DFT results

[r2SCAN meta-GGA] Rh₂ZrIn (space group Fm-3m): total magnetic moment per atom = 0.1 μB/atom
[DFT (PBE)] BVO (BiVO₄) (space group P4/nbm): total magnetic moment per atom = 0.0 μB/atom
[r2SCAN meta-GGA] FePdF₆ (space group R-3) (remark: the magnetic order is undecided): total magnetic moment per atom = 0.0 μB/atom
[HSEsol] Li₅CuTe₃ (space group P3m1): total magnetic moment per atom = 0.0 μB/atom
[DFT (PBE)] half-Heusler MnRhSb: total magnetic moment per atom = 1.1 μB/atom [observed: saturation moment per atom 1.21 μB (C1_b half-Heusler)]
[r2SCAN meta-GGA] Zr₂Pd₃GaSb (space group R3m): total magnetic moment per atom = 0.0 μB/atom
[r2SCAN+rVV10] Hg₃AsTeBr (space group P3): total magnetic moment per atom = 0.0 μB/atom
[r2SCAN+rVV10] Li₄CuAlSe₄ (space group P-1): total magnetic moment per atom = 0.0 μB/atom
[r2SCAN+rVV10] TlAgCd2S4 (space group Pc): total magnetic moment per atom = 0.0 μB/atom
[r2SCAN+rVV10] (H₃O)UO₂(PO₄)·3H₂O (space group P2₁): total magnetic moment per atom = 0.0 μB/atom
[r2SCAN+U] molybdenum tribromide (MoBr₃) (space group Pm-3m): total magnetic moment per atom = 0.0 μB/atom
[r2SCAN meta-GGA] KPt4P (space group P-1): total magnetic moment per atom = 0.0 μB/atom
[r2SCAN+U] Sr₃MnTiO₇ (space group I4mm): total magnetic moment per atom = 0.0 μB/atom
[r2SCAN+rVV10] Ge2O3Cl2 (space group R-3): total magnetic moment per atom = 0.0 μB/atom
[r2SCAN meta-GGA] hcp Mg (space group P63/mmc): total magnetic moment per atom = 0.0 μB/atom
[DFT (PBE)] lead dioxide (PbO₂) (space group P-62c): total magnetic moment per atom = 0.0 μB/atom
[r2SCAN meta-GGA] Hg6Si3Se11 (space group P1): total magnetic moment per atom = 0.0 μB/atom
[DFT (PBE)] Na5Co2H13 (space group Amm2): total magnetic moment per atom = 0.0 μB/atom
[r2SCAN+U] Rb₅Ni₂Au₃O₁₀ (space group P1) (remark: the magnetic order is undecided): total magnetic moment per atom = 0.1 μB/atom
[HSEsol] Rb2CuInCl6 (space group Fm-3m): total magnetic moment per atom = 0.0 μB/atom
[r2SCAN meta-GGA] Cu₂Be₃Se₄ (space group C2): total magnetic moment per atom = 0.0 μB/atom
[r2SCAN+U] LiLaTi₂O₆ (space group Pmc2₁): total magnetic moment per atom = 0.0 μB/atom
[r2SCAN meta-GGA] lithium chloride (LiCl) (space group P6₃mc): total magnetic moment per atom = 0.0 μB/atom
[r2SCAN+U+rVV10] CrTi2F9 (space group C2): total magnetic moment per atom = 0.1 μB/atom
[r2SCAN meta-GGA] Cs2LiLaBi2 (space group P-4m2): total magnetic moment per atom = 0.0 μB/atom
[r2SCAN meta-GGA] Y2Ni2Si (space group Immm): total magnetic moment per atom = 0.0 μB/atom
[r2SCAN+rVV10] Rb₂Pb₂O₃ (space group R-3m): total magnetic moment per atom = 0.0 μB/atom
[r2SCAN meta-GGA] Zn₂AlSn₇ (space group P-1): total magnetic moment per atom = 0.0 μB/atom
[r2SCAN meta-GGA] TbInF₆ (space group Fm-3m) (remark: 4f moments left out): total magnetic moment per atom = 0.0 μB/atom
[r2SCAN meta-GGA] MgFe2O4 (space group R3m): total magnetic moment per atom = 0.0 μB/atom [observed: MgFe2O4 (spinel, Fd-3m): saturation moment per atom 0.157 μB (extrapolated to 0 K)]
[r2SCAN meta-GGA] BaMnSi (space group P4/nmm): total magnetic moment per atom = 0.0 μB/atom
[r2SCAN meta-GGA] silver nitrate (AgNO₃) (space group P2₁/m): total magnetic moment per atom = 0.0 μB/atom